DFT results

Formula & Symmetry & System & Theory & Remark & Result \\
\hline
NbMo$_2$SSe$_5$ & - & isolated sheet & r2SCAN meta-GGA & - & DOS near E$_F$ (about ±0.4 eV) 0.344 states/eV per atom \\
trigonal Ga$_6$N$_2$P$_3$As & P3m1 & Si dopant on an As site, substituted fraction x = 1/4 & r²SCAN+rVV10 & doubtful: the moment doesn't fit the electron count, so bands are partly filled on this k-mesh & cell spin magnetic moment 0.556 μB; maximum local spin moment 0.104 μB \\
orthorhombic V$_3$AsN & Cmcm & - & DFT-LDA & - & DOS near E$_F$ (about ±0.4 eV) 0.940 states/eV per atom \\
(110)-oriented monoclinic Ni$_2$Ge$_3$O$_8$ surface & C2/m & film 14.6 angstroms in thickness & r²SCAN+rVV10 & - & CBM depth below vacuum 4.84 eV \\
Ti2TaSi6 & C222 & Nb substituting for Ta, 1 in 4 & r2SCAN meta-GGA & - & substitutional energy -0.17 eV \\
monoclinic ScIn$_2$Al$_2$N$_5$ & Cm & - & HSE06 hybrid DFT & - & formation energy from the elements -0.86 eV/atom \\
rhombohedral Te$_2$Se & R3m & isolated sheet, layer count 1 & vdW-DF-C09 & doubtful & ionization potential (IP) 5.89 eV \\
(101)-oriented tetragonal Cs$_2$TeCl$_4$Br$_2$ surface & I4/mmm & film 12.2 angstroms in thickness & HSE06 hybrid DFT & - & surface energy per unit area 0.05 J/m² \\
triclinic CaScMg$_4$Cu$_4$ & P-1 & - & HSE06 hybrid DFT & - & DOS near E$_F$ (about ±0.4 eV) 0.451 states/eV per atom; highest zone-center phonon frequency of the computed cell 264.6 1/cm \\
tetragonal Sc$_2$Pt$_{10}$SbAs & I4/mmm & - & HSE06 hybrid DFT & doubtful: it includes the strain energy of another functional's geometry & alloy formation enthalpy from the P4/mmm parent compounds ScPt$_5$Sb and ScPt$_5$As 13.72 meV/atom \\
monoclinic LiH$_3$O$_2$ & C2/m & neutral H vacancy defect (site 2 of 2), simulation box of 48 atoms & HSE06+D3 & - & mean outward displacement of first-shell atoms from the defect site -0.094 Å; largest displacement of a host atom 0.439 Å \\
triclinic Bi$_2$Sb$_4$Se$_4$Te$_5$ & P1 & Ge dopant on a Sb site (site 3 of 4), substituted fraction x = 1/8 & r²SCAN+rVV10 & - & calculated E$_{gap}$ (HOMO-LUMO) 0.000 eV \\
tetragonal Zr$_2$Cu$_2$GeSiSb$_2$ & P-4m2 & neutral Si vacancy defect, simulation box of 32 atoms & DFT-LDA & - & DOS near E$_F$ (about ±0.4 eV) 0.269 states/eV per atom \\
Cd3HgSeTe3 & Cm & - & Stillinger-Weber (force field) & - & volume 32.4 Å3/atom \\
Hf1 Mo2 Si8 W1 & #65 & neutral silicon-site vacancy (next to 1 Hf, 4 Mo and 5 Si), 24-atom simulation cell & r2SCAN meta-GGA & - & mean outward displacement of first-shell atoms from the defect site 0.017 Å; largest displacement of a host atom 0.124 Å \\
(010)-oriented monoclinic MnFe$_3$Co surface & Cm & film 5.9 angstroms in thickness & r2SCAN meta-GGA & - & DOS near E$_F$ (about ±0.2 eV) 0.774 states/eV per atom; spin polarization P close to the Fermi level -64.42 %; maximum local spin moment 3.888 μB \\
rhombohedral Sr$_5$Mg & R32 & Zr dopant on a Sr site (next to 3 Mg and 9 Sr), substituted fraction x = 1/20 & PET-OMat-S (machine-learned potential) & - & substitutional energy 1.94 eV \\
tetragonal Au$_3$Ag$_{12}$In & P4/mmm & neutral Ag vacancy defect (site 1 of 5), simulation box of 32 atoms & r2SCAN meta-GGA & - & mean outward displacement of first-shell atoms from the defect site -0.042 Å; largest displacement of a host atom 0.067 Å \\
B2 PdAl & Pm-3m & Ga dopant on a Pd site, 12.5% Ga substitution & r2SCAN meta-GGA & - & a-axis length 3.063 Å; doped-site bond distance d$_{avg}$, averaged over the 8 nearest neighbours 2.686 Å; change in cell volume per atom 1.133 % \\
monoclinic Nb$_3$C$_2$ & C2/m & - & GGA-PBEsol & - & a-axis length 5.444 Å; unit-cell parameter b 3.142 Å; unit-cell parameter c 7.650 Å; mass per unit volume 7.916 g/cm^3; average distance from each atom to its closest neighbor 2.171 Å; average distance from Nb to its 3 nearest neighbors 2.184 Å \\
ScZnIn2 & - & (001) film, about 7 Å thick ({0001} on the underlying hexagonal axes), with Hg for the outermost In & HSE06 hybrid DFT & - & calculated E$_{gap}$ 0.00 eV \\
YAG (yttrium aluminium garnet) & Ia-3d & Zr dopant on an Y site, substituted fraction x = 1/12 & r²SCAN+rVV10 & - & substitutional energy 2.23 eV \\
Mg$_2$MnCl$_6$ & - & S dopant on a Cl site (next to 1 Mg and 2 Mn) in a sheet, substituted fraction x = 1/18 & vdW-DF-cx & doubtful & CBM depth below vacuum 5.97 eV \\
(001)-oriented orthorhombic Fe$_5$Ni$_6$Ge surface & Immm & film 5.2 angstroms in thickness & GGA-PBEsol & - & DOS near E$_F$ (about ±0.2 eV) 0.988 states/eV per atom; maximum local spin moment 3.029 μB \\
tetragonal Hf$_4$CN$_3$ & P4/mmm & - & GGA-PBEsol & - & minimum optical phonon frequency ω$_{min}$ at the Γ point (imaginary modes negative) 109.0 1/cm \\
orthorhombic Hf$_2$N$_2$Se & Immm & - & HSE06 hybrid DFT & - & formation energy from the elements -1.75 eV/atom \\
triclinic Ba$_3$Cu$_4$Sb$_4$ & P-1 & Au dopant on a Cu site (3-fold site), substituted fraction x = 1/12 & GGA-PBEsol & - & substitutional energy -0.58 eV \\
orthorhombic Ti$_3$VIn$_2$ & Amm2 & - & GGA-PBEsol & - & formation energy from the elements -0.10 eV/atom \\
Mg2PdNi & P4/mmm & Sn substituting for Mg, 1 in 16 & MVS & - & DOS near E$_F$ (about ±0.4 eV) 0.402 states/eV per atom \\
WAlO4 & Cmmm & (100) surface, 6.3 Å film & HSE06 hybrid DFT & doubtful: the k-mesh, or the interpolation on it, may be too coarse & work function 7.29 eV \\
Mn$_2$Ir & - & (010)-oriented slab, ~7 Å thick & HSE06 hybrid DFT & not the ground state & DOS near E$_F$ (about ±0.2 eV) 0.404 states/eV per atom; spin polarization P close to the Fermi level -6.86 %; maximum local spin moment 4.224 μB \\
tetragonal La$_2$Fe$_2$In & P4/mbm & Sn dopant on an In site, substituted fraction x = 1/6 & r2SCAN meta-GGA & - & substitutional energy -0.49 eV \\